Simulation summary

Ta(NMe2)5 adsorbed on θ-TaN(0001), with a full layer of NH in the places of the next N (adsorbed without dissociation, 1.12/nm²) was studied in r2SCAN+rVV10 (remark: an idealized termination), where its minimum non-bonding separation of adsorbate C from surface H equals 2.48 angstrom and its largest change in Ta-N bond length on adsorption equals 0.010 angstrom.